With r2SCAN+rVV10, we obtain for bilayer PbBi2S4 a layer-breathing force constant per unit area (Kz) of 36.1 GPa/nm, an interlayer shear stiffness of 16.4 GPa/nm and an interlayer gap measured between outermost atom centers of 2.761 Å.
With r2SCAN+rVV10, we obtain for cubic ScB12(100) grown on orthorhombic ZnGeN2(010) (remark: this method failed a lab check: work of separation) an interface separation energy of 3.33 J/m².
With r2SCAN with hybrid band edges, we obtain for amorphous Sc0.8Al0.2O1.5 on 4H-SiC (remark: a learned potential made the glass) a hole tunneling barrier of 2.122 eV.
Calculations on a film of HfOs on Si(110) with r2SCAN with HSE06 band edges (remark: this method failed its lab check) yield an n-type SBH of 0.30 eV and a p-type SBH of 0.82 eV.
Calculations on h-YInO3(10-10) covered by hexagonal WN(10-12) with r2SCAN+rVV10 with HSE06 band edges (remark: this method failed a lab check: a barrier's change between two metals on one substrate) yield an n-type SBH of 0.07 eV and a p-type SBH of 3.51 eV.
With DFT-r2SCAN, we obtain for a-HfO2 with a crystalline V3Cu overlayer, interfacial oxygen 4.5 nm⁻² (remark: a learned potential made the glass; this method failed its lab check) an effective work function of the metal on the dielectric of 4.149 eV.
With r2SCAN+rVV10, we obtain for monoclinic Nb2O5(100) grown on tetragonal SnO2(101) an interface separation energy of 3.23 J/m², a closest atomic contact across the interface of 2.06 Å and an interface dipole (ID) of -0.01 eV.
With a dielectric-dependent hybrid + spin-orbit coupling, we obtain for SrHf0.25Ti0.75O3/YScO3 on SrTiO3(001) a valence-band offset (SrHf0.25Ti0.75O3 minus YScO3) of 0.040 eV, a computed band gap of SrHf0.25Ti0.75O3 of 3.752 eV and a computed band gap of YScO3 of 6.835 eV.
With r2SCAN+rVV10, we obtain for P63/mmc WB2(0001) on Pm-3n Cr3Si(111) an interface separation energy of 5.49 J/m², a closest atomic contact across the interface of 2.32 Å and a contact potential difference V_CPD of 0.73 eV.
Calculations on the SnS/In2Se3-down vdW heterojunction with r2SCAN+rVV10 with HSE06 band edges (remark: this method failed a lab check: barrier for holes) yield a valence-band offset (In2Se3-down minus SnS) of -0.383 eV.
Calculations on a film of NbGe2 on SiGe(110) with DFT-r2SCAN yield an areal energy density of the interface of 1.15 J/m².
With DFT-HSE06, we obtain for F-43m GaAs(100) on I-42d CdSnP2(100), fit 3 (remark: not checked against measurements) a valence-band offset (GaAs minus CdSnP2) of 0.29 eV and a conduction-band offset (GaAs minus CdSnP2) of 0.42 eV.
Calculations on amorphous SiO2/largely crystalline HfO2 with an oxide layer whose cations are 50% Dy and 50% P with r2SCAN with HSE06's opening (remark: a learned potential made the glass; 4f levels left out) yield a computed electronic band gap of the slab model of 4.919 eV.
Calculations on the a-Si0.6Zr0.4O1.22N0.52/4H-SiC interface with r2SCAN with hybrid band edges (remark: a learned potential made the glass; this method failed a lab check: barrier for electrons) yield an electron tunneling barrier of 0.852 eV.
Calculations on the a-Ga0.7Si0.3O1.65/GaN interface with r2SCAN with hybrid band edges (remark: a learned potential made the glass) yield a hole tunneling barrier of 1.378 eV.
With dielectric-dependent PBE0, we obtain for the a-Al0.9Si0.1O0.34N0.8/GaN interface (remark: a learned potential made the glass) a computed Eg,ins of 4.521 eV.